- polar orthorhombic (Pca21) HfO2 with Ca on 6.25% of the cation sites and Nb on 12.5% of the cation sites, zero pressure, one Hf26Nb4Ca2O64 SQS: r²SCAN+rVV10 ECN(Nb) 6.3, average bond length of Nb 2.038 Å, ECN(Hf) 6.7, average bond length of Hf 2.128 Å, ECN(Ca) 6.8, average bond length of Ca 2.292 Å